Formula & System & Method & Remark & Result \\
\hline
CH$_2$CHCH$_2$* dissociation to CH$_2$CHCH* + H* on the (100) face of Ni-terminated δ-Ni$_2$Si, axes chosen so that b < a < c, carrying 11.5 Si per nm² & periodic surface cell of 1.05 square nanometres & r2SCAN+rVV10//rev-vdW-DF2 & the same calculation in rev-vdW-DF2 missed its lab check on clean surfaces' barriers; the surface itself rearranges; the layer rearranges into a higher form than its reference, and a lower one may exist; the barrier may be too high, as the path starts above the reactants' lowest state & reverse reaction barrier with respect to separately adsorbed products 1.26 eV \\
the reaction Ru(dmpd)* → Ru* + dmpd* on Ru(10-15) precovered with 13.3 O per nm² & 1.35 nm² cell, dmpd: 2,4-dimethylpentadienyl & rev-vdW-DF2 & this method missed its lab check on clean surfaces' barriers; the layer rearranges into a higher form than its reference, and a lower one may exist; the surface itself rearranges; the search may have missed a lower arrangement of the layer; only an estimate, as no saddle converged & reverse reaction barrier with respect to separately adsorbed products 2.23 eV \\
the reaction N(CH3)2* → CH3NCH2* + H* on Co/Si-terminated CoSi(100) precovered with 12.8 Si per nm² & 1.17 nm² cell & r2SCAN+rVV10//rev-vdW-DF2 & the same calculation in rev-vdW-DF2 missed its lab check on clean surfaces' barriers; the surface itself rearranges; the barrier may be too high, as the path starts above the reactants' lowest state; the slab's lower magnetic state isn't used & reverse reaction barrier with respect to separately adsorbed products 1.48 eV \\
bond scission SiH$_3$CH$_3$* → SiH$_2$CH$_3$* + H* on Ru/Si-terminated CsCl-structure RuSi(110) bearing 2.1 coadsorbed trimethylenemethane per nm² & 0.97 nm² cell, tmm: trimethylenemethane & optB88-vdW//rev-vdW-DF2 & the same calculation in rev-vdW-DF2 missed its lab check on clean surfaces' barriers & reverse reaction barrier with respect to separately adsorbed products 0.54 eV; saddle-point energy with respect to the gaseous reactant -0.98 eV; TS energy shift, covered minus clean surface, gas-referenced 0.12 eV \\
dissociation of adsorbed H$_2$ into 2 adsorbed H on Si-terminated tetragonal WSi$_2$(112) precovered with N at 9.6 atoms/nm² & periodic surface cell of 1.24 square nanometres & r2SCAN+rVV10//rev-vdW-DF2 & the same calculation in rev-vdW-DF2 missed its lab check on clean surfaces' barriers; the surface itself rearranges; the layer has a lower arrangement that the search missed; counts from the reactant's rearranged layer; the top may be too high, as its layer is in a higher form than the reactant's; may include a further rebuilding of the surface & reverse reaction barrier with respect to separately adsorbed products 3.91 eV \\
SiH$_3$CH$_3$(ads) → SiH$_2$CH$_3$(ads) + H(ads) on MoSi$_2$(112) (tetragonal, Si termination, F precoverage 16.9 nm⁻²) & periodic surface cell of 1.24 square nanometres & r2SCAN+rVV10//rev-vdW-DF2 & the same calculation in rev-vdW-DF2 missed its lab check on clean surfaces' barriers; the surface itself rearranges; the layer rearranges into a higher form than its reference, and a lower one may exist; an adsorbed state may be short-lived; the layer has a lower arrangement that the search missed; may include a further rebuilding of the surface; only an estimate, as no saddle converged & reverse reaction barrier with respect to separately adsorbed products 1.12 eV \\
elementary step Si$_2$H$_6$* ⟶ SiH$_3$SiH$_2$* + H* on an Ir(211) surface precovered with hexafluoroacetylacetonate at 1.6 nm⁻² & 1.82 nm² cell, hfac: hexafluoroacetylacetonate & r2SCAN+rVV10//rev-vdW-DF2 & the same calculation in rev-vdW-DF2 missed its lab check on clean surfaces' barriers; a bond is so stretched that an adsorbate may be little more than its pieces & reverse reaction barrier with respect to separately adsorbed products 3.05 eV \\